1. CH3C(O)CHC(O)CH3(a) + O(a) → CH3C(O)CHC(CH2)O(a) + OH(a) on the Ru(10-15) slab, acac: acetylacetonate: RPBE//rev-vdW-DF2 transition-state energy relative to the separately adsorbed reactants 1.50 eV
2. surface reaction CH2CC* + O* ⟶ CHCC* + OH* on the Mo(110) slab: optB88-vdW//rev-vdW-DF2 (remark: the same calculation in rev-vdW-DF2 missed its lab check) transition-state energy relative to the separately adsorbed reactants 1.50 eV